Computed values

We ran r2SCAN+rVV10 on a Cl atom (bonded to Zr; one of 4 alike) of intact adsorbed ZrCl4 on (0001) face of low quartz (α-SiO2), terminated by geminal silanols at 9.7 per nm² (adsorbate coverage of 0.70 per nm²) and found that its bond length Cl-Zr is 2.33 Å and its height above the adsorbate-free surface's top heavy atom is 3.6 Å.